First-principles data

* zinc blende GaN co-doped with 33.3% Mg and 16.7% Ta on the cation sites, stress-free, one quasi-random Ga24Mg16Ta8N48 cell: HSE06 on r2SCAN+rVV10 geometries (remark: not checked against measurements) relative energy with respect to the wurtzite phase 67.9 meV per formula unit
* NaCl-type AlN with 12.5% Mg and 12.5% Zr substitution on the cation sublattice, stress-free, one quasi-random Al36Mg6Zr6N48 cell: HSE06 on r2SCAN+rVV10 geometries (remark: the same calculation in r2SCAN+rVV10 missed its lab check) relative energy with respect to the wurtzite phase 168.2 meV per formula unit
* AlN, layered hexagonal, buckling suppressed by constraint, cation-site dopants Mg (16.7%) and V (8.33%), stress-free, one quasi-random Al36Mg8V4N48 cell: GGA-PBEsol (remark: not checked against measurements) relative energy with respect to the wurtzite phase 107.3 meV per formula unit
* zincblende Al₀.₈₃Sc₀.₁₇N with 12.5% Lu cation substitution, stress-free, one quasi-random Al34Sc8Lu6N48 cell: DFT-LDA (remark: not checked against measurements) relative energy with respect to the wurtzite phase 98.5 meV per formula unit